First-principles data

WMoTe4, sheet, +2.4% biaxial strain in its plane by PBE → conduction-band effective mass 0.38 mₑ
ordered W$_{0.75}$Mo$_{0.25}$O$_3$ (Pmm2) by PBE (remark: doubtful: the gap is so narrow that the bands may be inverted) → conduction-band effective mass 0.23 mₑ
ordered Ge$_{0.125}$Si$_{0.875}$ (R3m), (0001) plane strained biaxially by +2% by LDA → conduction-band effective mass 0.29 mₑ
ordered Sn$_{0.2}$Si$_{0.8}$C (I$\bar{4}$m2) by PBE → conduction-band effective mass 0.30 mₑ
Al$_2$GaPAs$_2$ (Cm), (001) plane strained biaxially by -1.5% by PBE → conduction-band effective mass 0.35 mₑ
ordered HfPtS$_{3.5}$Se$_{0.5}$ (Cm), constrained to the Hf$_2$Sn$_2$S$_7$Se lattice by r2SCAN → conduction-band effective mass 0.49 mₑ
HfY$_2$GeO$_7$ (Cm), at 5 GPa by PBE → conduction-band effective mass 0.59 mₑ
ordered Hf$_{0.5}$Zr$_{0.25}$Ti$_{0.25}$O$_2$ (R3m) by r2SCAN → conduction-band effective mass 2.78 mₑ
zinc silicon nitride (ZnSiN$_2$) (R$\bar{3}$m) by r2SCAN → conduction-band effective mass 0.42 mₑ
InGaAl2O6 (R3), -3.6% biaxial strain in the (0001) plane by PBE+D3(BJ) → conduction-band effective mass 0.33 mₑ
NaYF4 (R-3m) by PBE → conduction-band effective mass 0.57 mₑ
In$_2$NCl, two-dimensional crystal by GLLB-SC → conduction-band effective mass 0.17 mₑ
Pb2ZrTiO6 (P4/mmm) by PBE (remark: doubtful) → conduction-band effective mass 0.77 mₑ
InGa3Se3S (P3m1) by MS2 → conduction-band effective mass 0.18 mₑ
HfSi$_5$C$_6$ (P3m1) by GFN1-xTB (tight binding) (remark: doubtful) → conduction-band effective mass 7.83 mₑ
ordered Cd$_{0.5}$Mg$_{0.5}$Te$_{0.875}$Se$_{0.125}$ (P3m1) by PBEsol → conduction-band effective mass 0.11 mₑ
AlB$_3$N$_2$P$_2$ (R3m), at 9 GPa by LAK → conduction-band effective mass 0.42 mₑ
In$_2$Sc$_2$YN$_5$ (R3m), under uniaxial strain of +1.5% in the [11$\bar{2}$0] direction by PBEsol (remark: doubtful) → conduction-band effective mass 0.54 mₑ
MnMgSSe (R3m) by r2SCAN (remark: not the ground state) → conduction-band effective mass 0.56 mₑ
ordered W$_{0.5}$Mo$_{0.5}$S$_{1.75}$Se$_{0.25}$ (Cm), (100) plane strained biaxially by +2.4% by rev-vdW-DF2 → conduction-band effective mass 0.66 mₑ
monoclinic InGaO3 (C2/m), -1.5% biaxial strain in the (001) plane by PBEsol → conduction-band effective mass 0.21 mₑ
Zn4GeSiO8 (I-4), +2% uniaxial strain along [110] by r2SCAN → conduction-band effective mass 0.32 mₑ
ordered Al$_{0.2}$Ga$_{0.8}$As (I$\bar{4}$) by WC → conduction-band effective mass 0.04 mₑ
ZrGeSi$_2$O$_8$ (P3), at 4 GPa by r2SCAN → conduction-band effective mass 0.60 mₑ
WMoO6 (P4cc), -1% biaxial strain in the (001) plane by PBEsol (remark: doubtful: the result may have an error that comes from the set-up or the analysis) → conduction-band effective mass 0.26 mₑ
K$_3$As$_5$O$_9$ (P31m) by PBEsol → conduction-band effective mass 0.66 mₑ
Y$_2$GeSiO$_7$ (Cm), under uniaxial strain of +1.5% in the [001] direction by r2SCAN → conduction-band effective mass 0.48 mₑ
ordered CdS$_{0.1}$Se$_{0.9}$ (Cm), sheared by +1.5% between the [010] and [100] axes by optB88-vdW → conduction-band effective mass 0.06 mₑ
ZnGe$_2$O$_3$, two-dimensional crystal by PBE → conduction-band effective mass 0.86 mₑ
ordered In$_{0.5}$Ga$_{0.5}$CuO$_2$ (P$\bar{3}$m1) by mBJ → conduction-band effective mass 0.58 mₑ
HfZrSnSe6 (P3m1) by revPBE → conduction-band effective mass 0.43 mₑ
Hf$_3$Si$_3$N$_8$ (R3), sheared by +3.38% between the [0001] and [1$\bar{1}$00] axes by revPBE (remark: doubtful: the k-points may have missed a band edge, or a crossing of bands) → conduction-band effective mass 1.05 mₑ